tetragonal Al₈Ta₃Ti (P4/mmm), hydrogen interstitial
functional: DFT-r2SCAN
binding energy of one added H atom: 0.78 eV
volume that one added H atom takes up: 1.1 Å³
change of the cell's net moment with one H atom added: 0.20 μB

cubic BeNiCoB (F4̄3m), hydrogen interstitial
functional: DFT-r2SCAN
binding energy of one added H atom: -1.41 eV
volume that one added H atom takes up: 3.9 Å³
change of the cell's net moment with one H atom added: 0.12 μB

Ta2Co5Ni (Amm2), interstitial H
functional: DFT-r2SCAN
binding energy of one added H atom: 0.09 eV
volume that one added H atom takes up: 1.6 Å³
change of the cell's net moment with one H atom added: -0.66 μB
net moment lost on adding one H atom: 0.66 μB

orthorhombic TiAs₂ (Pnma), hydrogen interstitial
functional: DFT-r2SCAN
remark: in a cell of 24 atoms
binding energy of one added H atom: -1.02 eV
volume that one added H atom takes up: 5.9 Å³